Computed values

Immm CsS(010) on C2/c Y2GeO5(20-1) | r2SCAN+rVV10 | separation work 0.525 J m⁻² | shortest film–substrate distance 2.54 Å | potential step due to the interface dipole -0.377 eV